Simulation summary

Compound; Space group; Functional; Remark; ΔE_f [eV per atom]; measured
Ta₂Ba₂Se₂OF₂; No. 139; DFT (LDA); -; -2.33; -
MgSiO₃ post-perovskite; -; RPA@r2SCAN; -; -2.90; MgSiO3 (enstatite (orthorhombic), Pbca): formation enthalpy = -1546.8 kJ/mol (298.15 K)
ScNa₂Cl₅; No. 123; PET-OMat-S (machine-learned potential); -; -1.99; -
SnCdCu₂Te₂S₂; No. 42; vdW-DF2; -; -0.35; -
Mn₄TiTa; No. 216; DFT-PBEsol; -; -0.29; -
AlIrHfMg; No. 216; RPA@r2SCAN; -; -0.65; -
Ga₃CuY₂; No. 8; WC; doubtful: it includes the strain energy of another functional's geometry; -0.64; -
PtAl; No. 51; TM; doubtful: it includes the strain energy of another functional's geometry; -0.89; PtAl (P213): formation enthalpy = -47.95 kcal/mol (298 K)